compound & space group & system & theory & remark & result \\
\hline
F at the coincidence interface of Rh(111) with TiN(001) & - & one solute atom per 1.00 nm², matched at 16:11 surface cells, rotated by 4.3°, TiN strained by 2.4% and -0.8% & PBEsol & the same calculation in r2SCAN missed its lab check; an idealized interface, with no sites tried inside the TiN & Δ(2γ_int) per solute atom in the Rice-Wang model, solute on the Rh fracture surface (negative = embrittling) -1.36 eV \\
tetragonal (P42/nmc) ZrO2 with Gd on 6.25% of the cation sites and compensating vacancies on 1.56% of the O sites & - & clamped to the polar phase's (111) plane at +2% biaxial strain, in its own lowest orientation, one quasi-random Zr30Gd2O63 cell & r2SCAN & not checked against measurements; the tetragonal cell is distorted, and is tetragonal only on average & min(a$_{pc}$, b$_{pc}$, c$_{pc}$) 5.146 Å; intermediate axis length of the pseudocubic unit cell 5.166 Å; longest pseudocubic lattice parameter 5.264 Å \\
ZnO & - & copper substitutional on zinc, charge +1, spin 1, about C1 symmetry, nucleus: O with 1 Cu at 1.91 Å and 3 Zn at 1.99 to 2.02 Å, 1.91 Å from the atom with the most spin & r2SCAN on HSE06 geometries & the sign means little, as η is near 1 & C$_Q$(¹⁷O) -1.13 MHz \\
Mo(110)-(2×1) with 0.5 ML of O in threefold hollow sites & - & C atom (bonded to H, 2 C and Zr; one of 5 alike) of intact adsorbed ZrCp(NMe2)3, surface concentration Γ = 0.89 nm⁻² & PBEsol ΔSCF on r2SCAN+rVV10 geometries & not checked against measurements; at best metastable, as a reacted form is lower; a charge-transfer final state, so the main line may lie higher & core-level C 1s binding-energy shift (relative to C bonded to H, 2 C and Zr in gaseous ZrCp(NMe2)3, after adding the adsorbate-free surface's work function) 0.14 eV \\
fluorinated monoclinic HfO2(-111), with 18.3 F per nm² & - & reaction Hf* + 4 F* + 3 HBr(g) → Hf vacancy + HfFBr3(g) + 3 HF(g) at a top Hf atom (originally bonded to already come out onto the surface, 6.3 Å from its site, and has 6 F), in a rebuilt form of the surface, 1.31 nm² cell & RPBE//r2SCAN+rVV10 & r2SCAN+rVV10 missed its lab check on which materials etch; the surface has many rebuilt forms, and lower ones may exist; the surface is metastable, as it has a lower form & overall reaction energy, normalized per atom removed 1.73 eV \\
single Cu adatom on the Al(111) surface & - & - & transition-state theory on r2SCAN+rVV10 & this method missed its lab check on barriers; the prefactor is assumed, and may be tenfold off & exchange frequency per pathway with a surface atom at 25 °C 1100 s⁻¹; exchange frequency per pathway with a surface atom at 100 °C 81000 s⁻¹; exchange frequency per pathway with a surface atom at 250 °C 1.1e+07 s⁻¹; exchange frequency per pathway with a surface atom at 400 °C 1.8e+08 s⁻¹ \\
InGaZnO$_4$ & P2/m, no. 10 & migration of the arsenic interstitial, with its cations ordered, path: the lowest for long-range travel along one line, charge +3 & r2SCAN & a rival form or path lies close; not checked against measurements & migration barrier at a hydrostatic volumetric strain of -1.5% 1.496 eV; migration barrier at a hydrostatic volumetric strain of +1.5% 1.482 eV; diffusion barrier at -2% equibiaxial strain in the (001) plane 1.805 eV; diffusion barrier at +2% equibiaxial strain in the (001) plane 1.191 eV; migration energy at -1% strain under uniaxial stress along [100] 1.563 eV; migration energy at +1% strain under uniaxial stress along [100] 1.433 eV \\
Ni2ZnGe & Fm-3m & r2SCAN structure & r2SCAN with spin–orbit coupling + Boltzmann transport with a constant relaxation time & the same calculation in r2SCAN missed its lab check on Hall coefficients for a constant mean free path & ordinary low-field Hall coefficient R$_H$ at 295 K (negative for electrons) 0.516 ×10⁻¹⁰ m³/C \\
monoclinic As$_2$Se$_3$ & - & chlorine interstitial, atoms exchanged with reservoirs of the pure elements & HSE06 & a lower state may be missing; not checked against measurements & defect formation energy E^f for a mid-gap Fermi level 0.73 eV; stable charge state q at midgap E$_F$ -1 e; formation energy (charge +1, Fermi level at VBM) 0.10 eV; formation energy (charge -1, Fermi level at VBM) 1.75 eV \\
gas-phase reaction Cu(EtCp)2 → Cu(EtCp) + EtCp & - & - & a collision-limit estimate on ωB97M(2)//PBE0-D3(BJ) & not checked against measurements; the functionals disagree widely & upper bound on log10(k∞/s⁻¹) at 200 °C -4.4; upper bound on log10(k∞/s⁻¹) at 300 °C 0.0; upper bound on log10(k∞/s⁻¹) at 400 °C 3.0 \\
Rh$_2$Al$_9$ & P2$_1$/c, no. 14 & r2SCAN-optimized geometry with lattice parameters a < b < c & HSE06 & - & average Fermi velocity 6.96 ×10⁵ m/s \\
Pd$_2$Al$_3$ & P-3m1, no. 164 & V_Pd–V_Al complex & RPBE & the same calculation in r2SCAN missed its lab check on diffusion in compounds & effective E$_f$ of the defect in stoichiometric material at 300 °C 2.44 eV \\